Q: What does r²SCAN+rVV10 give for A15 Mo₃Al (space group Pm3̄n)?
A: The volume is 15.1 Å³/atom.

Task: estimate the PET-OMat-S (machine-learned potential) result for Zn4S3Se (space group Pmn21).
Answer: volume 21.0 Å³/atom